Crystal, System, Theory, Remark, "Shift of the vacuum level from the unmodified surface, relative to the potential deep in the slab [eV]"
"m-HfO2(-111), clean before modification, with 5.3 O nm⁻² converted to 2 Br each", 1.31 nm^2 surface supercell, HSE06//r²SCAN+rVV10, "a rebuilt layer, which a real surface needn't reach", 1.62
"initially bare AlN(10-10), after adsorbing 4.3 Cl per nm²", 0.93 nm² cell, HSE06//r²SCAN+rVV10, "a rebuilt layer, which a real surface needn't reach", 1.75
"hydroxylated wurtzite ZnO(0001) with 5.6 nm⁻² bridging OH, dosed to an adsorbed HCl coverage of 5.5 nm⁻²", 1.08 nm^2 surface supercell, r²SCAN+rVV10, "a rebuilt layer, which a real surface needn't reach; the polar slab has an unscreened field", 2.87
"hydroxylated α-Al2O3(0001), with 15.3 bridging OH per nm², after replacing 0.7 OH per nm² by F", 1.37 nm² cell, r²SCAN+rVV10, -, 0.14
"HBr-adsorbed β-Ga2O3(010) (rearranged, initially clean, 2.9 molecules/nm²)", 1.37 nm^2 surface supercell, HSE06//r²SCAN+rVV10, -, -0.07
initially bare MgO(100) with 2.8 O per nm² removed and 2 F put in place of each, 1.41 nm^2 surface supercell, rev-vdW-DF2//r²SCAN+rVV10, "a rebuilt layer, which a real surface needn't reach", 0.88
"a rearranged form of amorphous InGaZnO4 with OH, after adsorbing 1.7 HF per nm²", 1.16 nm² cell, RPBE//r²SCAN+rVV10, "a rebuilt layer, which a real surface needn't reach; one patch of a glass that a learned potential made", 0.03
restructured a-Si3N4 with NH2 and NH groups after substituting Cl for 2.6 NH2 groups per nm², 1.16 nm^2 surface supercell, RPBE//r²SCAN+rVV10, one patch of a glass that a learned potential made, 0.88